Computed values

Task: estimate the DD-RSH-CAM result for a Ta_Al center in InAl3P4 [P-43m, No. 215] (alloy with an ordered atomic arrangement).
Answer: dNN(Ta–P) at q = -1 2.46 Å and Ta off-site displacement, q = -1 0.01 Å